First-principles data

We ran MACE-MPA-0 (machine-learned potential) on FeRh4ZnSn2 in P4/mmm, No. 123 and found that its average volume per atom is 15.4 Å^3/atom.

We ran DFT-r2SCAN on BaOsCoO6 in P312, No. 149 and found that its average volume per atom is 14.0 Å^3/atom.

We ran r2SCAN+SOC on Rb2NaIrBr6 in P-3m1 and found that its average volume per atom is 33.5 Å^3/atom.

When W2MoS6 in Cm is calculated with rev-vdW-DF2, the average volume per atom is 17.9 Å^3/atom.